{"formula": "Ca3Pt", "sg": "Cmcm", "xc": "r2SCAN+rVV10", "elastic constant (C11) [GPa]": 61.6, "elastic constant (C12) [GPa]": 25.0, "elastic constant (C13) [GPa]": 25.9, "elastic constant (C22) [GPa]": 35.6, "elastic constant (C23) [GPa]": 15.5, "elastic constant (C33) [GPa]": 58.8}
{"formula": "C₂H₄O₂N₂", "sg": "#14", "xc": "r2SCAN+rVV10", "elastic constant (C11) [GPa]": 25.9, "elastic constant (C12) [GPa]": 10.8, "elastic constant (C13) [GPa]": 19.2, "elastic constant (C22) [GPa]": 36.6, "elastic constant (C23) [GPa]": 28.1, "elastic constant (C33) [GPa]": 75.6}
{"formula": "Y2Pt4AgGa3", "sg": "P-4m2", "xc": "DFT (r2SCAN)", "elastic constant (C11) [GPa]": 158, "elastic constant (C12) [GPa]": 130, "elastic constant (C13) [GPa]": 119, "elastic constant (C33) [GPa]": 176, "elastic constant (C44) [GPa]": 23.2, "elastic constant (C66) [GPa]": 67.5}
{"formula": "Cu₂S₄SnZn", "sg": "#112", "xc": "DFT (r2SCAN)", "elastic constant (C11) [GPa]": 102, "elastic constant (C12) [GPa]": 64.0, "elastic constant (C13) [GPa]": 64.5, "elastic constant (C33) [GPa]": 104, "elastic constant (C44) [GPa]": 45.3, "elastic constant (C66) [GPa]": 44.5}
{"formula": "SrNiGe", "sg": "C2/m", "xc": "DFT (r2SCAN)", "elastic constant (C11) [GPa]": 83.6, "elastic constant (C12) [GPa]": 21.5, "elastic constant (C13) [GPa]": 36.1, "elastic constant (C22) [GPa]": 169, "elastic constant (C23) [GPa]": 18.3, "elastic constant (C33) [GPa]": 71.8}
{"formula": "Pd₅RhZn₆", "sg": "#65", "xc": "DFT (r2SCAN)", "elastic constant (C11) [GPa]": 255, "elastic constant (C12) [GPa]": 91.4, "elastic constant (C13) [GPa]": 160, "elastic constant (C22) [GPa]": 254, "elastic constant (C23) [GPa]": 161, "elastic constant (C33) [GPa]": 169}
{"formula": "B₉Ba₃LuO₁₈", "sg": "#176", "xc": "DFT (r2SCAN)", "elastic constant (C11) [GPa]": 163, "elastic constant (C12) [GPa]": 54.4, "elastic constant (C13) [GPa]": 28.2, "elastic constant (C33) [GPa]": 59.1, "elastic constant (C44) [GPa]": 19.1}
{"formula": "Sr2PbO4-type Cd₂O₄Sn", "xc": "DFT (r2SCAN)", "elastic constant (C11) [GPa]": 276, "elastic constant (C12) [GPa]": 132, "elastic constant (C13) [GPa]": 98.8, "elastic constant (C22) [GPa]": 188, "elastic constant (C23) [GPa]": 108, "elastic constant (C33) [GPa]": 281}